DFT results

HSE06 on r2SCAN+rVV10 geometries run on freestanding (101)-oriented HfO2 thin film 8 cation layers thick, cut from the ferroelectric orthorhombic Pca2_1 phase, polar axis c, with 1 × (3 O replaced by 2 N) on each face per 36 Å² cell, faces named by its polarization as cut (remark: not checked against measurements) finished: E_rel of the parent crystal (reference: bulk monoclinic P21/c) = 72.4 meV per cation
LDA on r2SCAN+rVV10 geometries run on freestanding (011)-oriented ZrO2 thin film 8 cation layers thick, cut from the ferroelectric orthorhombic Pca2_1 phase, polar axis c, with 3 H2O taken up on each face per 38 Å² cell (remark: not checked against measurements) finished: E_rel of the parent crystal (reference: bulk monoclinic P21/c) = 40.1 meV per cation
r2SCAN+rVV10 run on substrate-free Hf0.5Zr0.5O2 film 5 cation layers thick, cut parallel to the (101) plane of the tetragonal P42/nmc crystal, indexed on a 3.6 × 3.6 × 5.2 Å cell, Hf and Zr in alternate planes, with 4 H2O taken up on each face per 45 Å² cell (remark: not checked against measurements) finished: E_rel of the parent crystal (reference: bulk monoclinic P21/c) = 94.9 meV per cation